rev-vdW-DF2 run on the reaction NH3* → NH2* + H* on Co(0001) (remark: not checked against measurements) finished: reaction energy relative to isolated adsorbed species, without coadsorbate interactions = -0.07 eV
r2SCAN+rVV10//rev-vdW-DF2 run on the reaction MoNF* → MoN* + F* on Mo/N-terminated β-Mo2N(001) (remark: this method puts whole depositions too far uphill) finished: reaction energy relative to isolated adsorbed species, without coadsorbate interactions = 0.76 eV
rev-vdW-DF2//r2SCAN+rVV10 run on Si(111):H with one H per top Si, etch step (*Si)GeHF2 → *SiH + GeF2(g) (GeF2 leaving), lateral cell area of 1.15 nm² (remark: r2SCAN+rVV10 missed its lab check on desorption) finished: reaction energy with the separated products as the final state = 0.46 eV, product desorption energy = 0.30 eV
rev-vdW-DF2 run on Mo(CH2CHCH2)2* → Mo(CH2CHCH2)(CH2CHCH)* + H* on Mo(110) (remark: this method puts whole depositions too far uphill) finished: reaction energy relative to isolated adsorbed species, without coadsorbate interactions = -0.03 eV
ωB97M-V//r2SCAN+rVV10 run on amorphous Si3N4 with surface densities of 4.3 NH2 and 4.3 NH per nm², reaction N-H* + Ru(EtCp)(dmpd) → N-Ru(dmpd)* + EtCpH (Ru(EtCp)(dmpd) = (2,4-dimethylpentadienyl)(ethylcyclopentadienyl)ruthenium) at a full inhibitor layer of acetic acid (bound by AcOH + NH2* → C2H3O2* + NH3; 4.3 per nm²), lateral cell area: 1.16 nm² (remark: not checked against measurements; its edge-sharing tetrahedra may be unusually reactive; one patch of a glass that a learned potential made; the slab has a lower form) finished: ΔEr for non-interacting reactants going to non-interacting products = 2.33 eV
RPBE//rev-vdW-DF2 run on reaction Hf(N(CH3)2)2* → Hf(CH3NCH2)(N(CH3)2)* + H* on Hf/N-terminated HfN(100) (remark: this method puts whole depositions too far uphill; the program warned about an electronic state) finished: reaction energy relative to isolated adsorbed species, without coadsorbate interactions = -0.31 eV
r2SCAN+rVV10//rev-vdW-DF2 run on Al(CH3)3* dissociation into Al(CH3)2* and CH3* on the Al/Rh-terminated RhAl(110) surface (remark: this method puts whole depositions too far uphill) finished: reaction energy relative to isolated adsorbed species, without coadsorbate interactions = -0.29 eV
rev-vdW-DF2//r2SCAN+rVV10 run on otherwise clean Si(001)-2×1 with rebonded SB steps, reaction CH3* + H* → CH4(g) (recombinative desorption) at the two atoms of the upper terrace's last dimer (Ge-CH3 and Ge-H), 4.73 nm² cell (remark: not checked against measurements; a structure isn't fully relaxed; other bonds change too; the steps were kept buckled, though a level form with spins is lower in some methods; the surface rearranged as it relaxed) finished: ΔE to the non-interacting products (reaction energy) = 0.60 eV, reaction energy to the adsorbed products, before desorption = 0.45 eV, desorption energy of the gaseous product = 0.15 eV